First-principles data

formula, symmetry, case, theory, remark, result
CsKO(110) slab, F-43m, thickness t = 4.7 Å, LDA, -, surface energy γ 0.2 J m⁻²
Mg3ZnO4(11-20) slab, R-3m, thickness t = 4.5 Å, PBE+D3(BJ), -, E_vac − E_VBM 3.9 eV
LiOH, -, "V_{Li}[0] center in a sheet, 24 atoms per supercell", HSE06@PBE, -, E_vac − E_VBM 6.8 eV
trirutile Li2TiF6, -, -, LDA, -, ΔEf -3.6 eV atom⁻¹
SnGeSc2Sb2S8, C222, -, PBE, doubtful: the gap is so narrow that the bands may be inverted, conduction-band effective mass 0.20 m_e
InGaSe2, P-3m1, -, PET-OMat-S+D3(BJ) (machine-learned potential), -, Voigt–Reuss–Hill shear modulus 15.59 GPa; Young's modulus E in the Hill approximation 39.80 GPa; c11 72.03 GPa; c12 24.16 GPa; c13 11.76 GPa; c33 41.38 GPa
WSSe, -, "N_{S} center in a sheet, substitution level 1/12", PBEsol, -, energy of substitution 1.7 eV
CoAg, R-3m, "(10-10) surface, 5.5 Å film", LDA, -, work function Φ 4.7 eV
Zr4CN3, R-3m, "V_{C}[0] center, 32 atoms per supercell", PBE, -, DOS near EF (about ±0.4 eV) 0.310 states/eV per atom
pyrite IrO2, -, "Al_{Ir} center, x_Al = 25%", LDA, -, DOS near EF (about ±0.4 eV) 0.539 states/eV per atom
LiCaN(010) slab, Pnma, thickness t = 3.6 Å, TPSS, -, electron affinity 2.0 eV
Ba4Zr3PbO12, Im-3m, -, LDA, -, calculated band gap 2.5 eV
HfTiCo2Sb2, R3m, "Co_{Hf}[0] center, 24 atoms per supercell", PBEsol, -, average outward relaxation of the first-neighbor shell around the defect -0.029 Å; largest atomic shift in the host crystal 0.048 Å
YB6, Pm-3m, "Sr substituting for Y, 1 in 8", PBE, -, DOS near EF (about ±0.4 eV) 0.118 states/eV per atom
NaLiTa2O6, R3, "V_{Ta}[0] center (site 1 of 2), 40 atoms per supercell", PBE, -, calculated maximum gap around the Fermi energy 1.036 eV; calculated energy separation between the highest filled and lowest empty states 0.908 eV
Li4BaP2, I41/amd, "Li_{P}[0] center, relative to the pure elements, supercell of 28 atoms", MACE-MPA-0 (machine-learned potential), -, ΔEf 3.7 eV
TaNbC2, P4/mmm, "Hf_{Nb} center, substitution level 1/8", r2SCAN, -, DOS near EF (about ±0.4 eV) 0.317 states/eV per atom
GaAlPSb, R3m, -, vdW-DF2, -, DOS near EF (about ±0.4 eV) 0.052 states/eV per atom
B2 CoFe(110) slab, -, thickness t = 6.0 Å, PET-OMat-S (machine-learned potential), -, surface energy γ 2.3 J m⁻²
BiSb3Se3Te3, Cm, "nanosheet, 1 monolayer", vdW-DF, doubtful, E_vac − E_VBM 5.6 eV
Ta3Hf2C5, Cm, -, PBEsol, -, DOS near EF (about ±0.4 eV) 0.594 states/eV per atom
ScVAs2Cl2, Pm, "nanosheet, 1 monolayer", PBE+D3(BJ), doubtful, work function Φ 5.0 eV
Ga2AlInAs2BiSb, Pm, -, PBE+D3(BJ), doubtful: it includes the strain energy of another functional's geometry, ΔEf -0.1 eV atom⁻¹
Sn3CGe2, P3m1, "(11-20) surface, 6.1 Å film", PBEsol, -, work function Φ 4.5 eV